{"compound": "AlB5P5As", "space_group": "Pm", "method": "PBEsol", "D(E) averaged from about 0.4 eV below to about 0.4 eV above EF [states/eV per atom]": 0.090}
{"compound": "LaPdNiGe2", "space_group": "P4/nmm", "system": "(100) surface, 8.4 Å film", "method": "optB88-vdW", "remark": "doubtful: it includes the strain energy of another functional's geometry", "surface energy σ [J/m^2]": 1.33}
{"compound": "Au4 Ba2 Ga3 Zn1", "space_group": "C222", "system": "Ga-site Pb (4-fold site), substitution level 1/9", "method": "r²SCAN+rVV10", "D(E) averaged from about 0.4 eV below to about 0.4 eV above EF [states/eV per atom]": 0.477}
{"compound": "6R-TaS2", "space_group": "R3m", "method": "optB86b-vdW", "D(E) averaged from about 0.4 eV below to about 0.4 eV above EF [states/eV per atom]": 0.523}
{"compound": "Co1 Cu1 In1 Nb1", "space_group": "F4̄3m", "method": "r²SCAN+rVV10", "volume [Å³/atom]": 14.5}
{"compound": "Al1 Ta6 W5", "space_group": "Immm", "method": "HSE06", "calculated bandgap [eV]": 0.00}
{"compound": "Cu2 Mg1 Pd1 Sc4", "space_group": "R3̄m", "system": "(112̄0) surface plane, 7.0 Å thick film", "method": "r2SCAN", "average nearest-neighbor distance [angstrom]": 2.740, "slab thickness d between the centres of the outermost atoms [angstrom]": 5.570, "shortest interatomic distance d_min [angstrom]": 2.609}
{"compound": "Ag1 Cu5", "space_group": "Cmmm", "system": "(010) surface plane, 5.5 Å thick film", "method": "BEEF-vdW", "D(E) averaged from about 0.2 eV below to about 0.2 eV above EF [states/eV per atom]": 0.324}
{"compound": "Al4 As2 In1 Sb3", "space_group": "Cm", "method": "HSE06", "volume [Å³/atom]": 27.5}
{"compound": "Ga5 In1 P6", "space_group": "P4̄m2", "method": "r2SCAN", "a [angstrom]": 3.900, "length of lattice vector c [angstrom]": 16.63}
{"compound": "Eu1 In4", "space_group": "C2/m", "system": "(100) surface plane, 11.1 Å thick film", "method": "PBEsol", "magnetic moment per atom [μB per atom]": 1.41}
{"compound": "Fe3 Ga2", "space_group": "R3̄m", "method": "vdW-DF-cx", "D(E) averaged from about 0.2 eV below to about 0.2 eV above EF [states/eV per atom]": 0.625, "degree of spin polarisation around EF [%]": -33.92, "maximum atom-resolved spin moment [μB]": 2.201}
{"compound": "Pt1 Rh1 V6", "space_group": "Pm3̄", "method": "AM05", "D(E) averaged from about 0.4 eV below to about 0.4 eV above EF [states/eV per atom]": 1.151}
{"compound": "Ba3 Mo1 O6", "space_group": "R3̄", "method": "r²SCAN+rVV10", "calculated bandgap [eV]": 2.74}
{"compound": "fergusonite YNbO₄", "system": "Nb-site Mn, substitution level 1/4", "method": "HSE06", "calculated largest gap near EF [eV]": 3.493, "calculated E_LUMO − E_HOMO [eV]": 3.493, "total spin magnetic moment of the cell [μB]": 2, "maximum atom-resolved spin moment [μB]": 1.705, "experiment": "undoped YNbO4 (C2/c): optical gap = 4.4 eV (luminescence excitation spectrum)"}
{"compound": "Ti4RhCo", "space_group": "P4/mmm", "system": "neutral Rh-on-Co antisite, 24-atom cell, from the pure elements", "method": "r2SCAN", "remark": "doubtful", "E_f [eV]": -1.16}
{"compound": "Au3 Bi2 Sb1", "space_group": "Cmcm", "system": "(100) surface plane, 20.4 Å thick film", "method": "BEEF-vdW", "workfunction [eV]": 4.44}
{"compound": "K2Pt", "space_group": "Fm-3m", "system": "(111) surface, 8.6 Å film", "method": "PBEsol", "CBM depth below vacuum [eV]": 1.55}
{"compound": "Ba2 In1 Pt2", "space_group": "C2/c", "method": "MACE-MPA-0 (machine-learned potential)", "K0 [GPa]": 49}
{"compound": "2H delafossite CuAlO₂", "system": "(101̄0) surface plane, 7.4 Å thick film", "method": "BEEF-vdW", "remark": "doubtful: it includes the strain energy of another functional's geometry", "surface energy σ [J/m^2]": 0.95}
{"compound": "Au3 Ba2", "space_group": "R3̄m", "system": "(101̄1) surface plane, 12.2 Å thick film", "method": "r2SCAN", "average nearest-neighbor distance [angstrom]": 3.096, "slab thickness d between the centres of the outermost atoms [angstrom]": 11.06, "shortest interatomic distance d_min [angstrom]": 2.769}
{"compound": "Mn1 Nb1 Ru1 Ti1", "space_group": "F4̄3m", "system": "(110) surface plane, 4.3 Å thick film", "method": "LDA", "remark": "doubtful: it includes the strain energy of another functional's geometry", "surface energy σ [J/m^2]": 3.01}
{"compound": "Ge4 Se4 Sn1 Te1", "space_group": "R3m", "system": "(112̄0) surface plane, 6.0 Å thick film", "method": "HSE06", "surface energy σ [J/m^2]": 0.30}
{"compound": "BaAsF", "space_group": "C2/m", "system": "(010) surface, 8.9 Å film", "method": "PBEsol", "surface energy σ [J/m^2]": 0.37}
{"compound": "Al5 Co2", "space_group": "P6₃/mmc", "method": "TM", "D(E) averaged from about 0.4 eV below to about 0.4 eV above EF [states/eV per atom]": 0.285}
{"compound": "ordered MoS₀.₆Se₁.₄", "space_group": "Cm", "system": "isolated sheet, number of layers: 1", "method": "r²SCAN+D3(BJ)", "electron effective mass m* [m_e]": 0.49}
{"compound": "Cu2 Ni7", "space_group": "P6̄2m", "system": "(101̄0) surface plane, 5.9 Å thick film", "method": "HSE06", "remark": "doubtful: it includes the strain energy of another functional's geometry", "surface energy σ [J/m^2]": 1.34}
{"compound": "Co7 Pt6", "space_group": "R3̄m", "system": "(101̄1) surface plane, 8.1 Å thick film", "method": "PBEsol", "magnetic moment per atom [μB per atom]": 1.20}
{"compound": "Al1 Ga1 Te3", "space_group": "Cc", "system": "(010) surface plane, 12.6 Å thick film", "method": "LDA", "calculated bandgap [eV]": 0.57}
{"compound": "Ga4 Ir5 Nb1", "space_group": "P4/mmm", "method": "PBEsol", "D(E) averaged from about 0.2 eV below to about 0.2 eV above EF [states/eV per atom]": 0.289, "arithmetic mean of the Voigt and Reuss shear moduli [GPa]": 94.33, "Hill-averaged Young's modulus [GPa]": 251.9, "stiffness matrix element C11 [GPa]": 427.0, "stiffness matrix element C12 [GPa]": 140.9, "stiffness matrix element C13 [GPa]": 214.5}
{"compound": "S2 Se1 Te1 Zn4", "space_group": "Pmm2", "method": "r2SCAN", "a [angstrom]": 4.000, "unit cell dimension b [angstrom]": 7.997, "length of lattice vector c [angstrom]": 5.608}
{"compound": "rhombohedral BiAlO3", "space_group": "R3c", "system": "V substituting for Al, 25% V", "method": "PBEsol+DMFT", "maximum dynamically screened moment of a d shell in the paramagnetic state [μB]": 1.944, "highest instantaneous on-site magnetic moment of the d electrons [μB]": 2.140}